Simulation summary

## alpha-quartz germania (space group P3121), O vacancy, charge +1, spin 1/2, about C1 symmetry, nucleus: Ge with 4 O at 1.70 to 1.92 Å, part of the defect, 4.39 Å from the atom with the most spin
HSE06 hybrid DFT results
remark: this charge is never the stable one; the isotropic part lacks core polarization
isotropic ⁷³Ge hyperfine constant: -0.05 MHz
⁷³Ge anisotropic hf coupling A_aniso (A∥ = A_iso + 2A_aniso): -0.04 MHz

## zinc-blende Si0.5Ge0.5 (space group F-43m), O–H complex (O_i–H_i), an ordered alloy, charge 0, spin 1/2, about Cs symmetry, nucleus: Ge with 4 Si at 2.40 Å, 3.85 Å from the atom with the most spin
r2SCAN on HSE06 geometries results
remark: this charge is never the stable one; the isotropic part lacks core polarization
isotropic ⁷³Ge hyperfine constant: -21.0 MHz
⁷³Ge anisotropic hf coupling A_aniso (A∥ = A_iso + 2A_aniso): -2.60 MHz

## α-germanium, divacancy (V_Ge–V_Ge), at the measured lattice, charge -2, spin 1, about C2h symmetry, nucleus: Ge with 4 Ge at 2.45 to 2.49 Å, 2.49 Å from the atom with the most spin, mean of 4 alike
r2SCAN on HSE06 geometries results
remark: the ground state is unsure; probably depends on the cell's size; the isotropic part lacks core polarization
isotropic ⁷³Ge hyperfine constant: -4.60 MHz
⁷³Ge anisotropic hf coupling A_aniso (A∥ = A_iso + 2A_aniso): -0.59 MHz

## α-quartz SiO2 (space group P3221), Ge on Si's site next to interstitial O, charge -1, spin 1/2, about C1 symmetry, nucleus: Ge with 5 O at 1.76 to 1.91 Å, part of the defect, 1.91 Å from the atom with the most spin
HSE06 hybrid DFT results
remark: the isotropic part lacks core polarization
isotropic ⁷³Ge hyperfine constant: 39.8 MHz
⁷³Ge anisotropic hf coupling A_aniso (A∥ = A_iso + 2A_aniso): 1.21 MHz